{"compound": "Hf2ZrTe4SSe", "space_group": "Cm, monoclinic", "method": "r²SCAN+D3(BJ)-ATM", "density of states within about 0.4 eV of the Fermi level [states/eV per atom]": 0.191, "energy of mixing from Hf2ZrS5Se and Hf2ZrTe5Se in the Cm structure [meV/atom]": 10.18}
{"compound": "Ba3ZrSn2O9", "space_group": "P-3m1, trigonal", "method": "GGA-PBEsol", "energy of formation [eV/atom]": -2.7}
{"compound": "Li3Nb3FeOs2Sn3", "space_group": "Imm2, orthorhombic", "method": "GGA-PBEsol", "volume [Å³/atom]": 15}
{"compound": "Ca2Ir2ZnSi", "space_group": "P4mm, tetragonal", "method": "r²SCAN", "volume [Å³/atom]": 21}
{"compound": "MgHg2ZnTe4", "space_group": "Pmm2", "system": "on the lattice of CdHg2ZnTe4", "method": "r²SCAN0", "computed smallest direct gap [eV]": 2.002}
{"compound": "Ga3AlP2As2", "space_group": "Amm2", "method": "r²SCAN", "remark": "without LO-TO splitting", "top optical phonon [cm-1]": 430}
{"compound": "BaB2PbO6", "space_group": "R-3, rhombohedral", "system": "+2% biaxial strain in the (10-10) plane", "method": "WC", "computed smallest direct gap [eV]": 2.453}
{"compound": "LaCN2Br", "space_group": "P21/m, monoclinic", "method": "GGA-PBEsol", "static permittivity": 14}
{"compound": "AgAlSnS4", "space_group": "I-4", "system": "+0.8% biaxial strain in the (001) plane", "method": "GGA-PBEsol", "energy relative to the unstrained cell [meV/atom]": 0.293, "mean in-plane stress, positive in tension [GPa]": 0.251}
{"compound": "trichromium silicide", "space_group": "Pm-3n, cubic", "method": "r²SCAN", "energy of formation [eV/atom]": -0.2, "observed": "formation enthalpy -30 kcal/mol (298 K)"}
{"compound": "AlB2P2As", "space_group": "Imm2, orthorhombic", "system": "at 2.5 GPa", "method": "GGA-PBEsol", "lowest optical phonon at the zone centre (negative if imaginary) [cm⁻¹]": 102.3}
{"compound": "Mg7Ga", "space_group": "Fm-3m, cubic", "method": "PET-MAD-S 1.6 (machine-learned potential)", "energy of formation [eV/atom]": 0.0}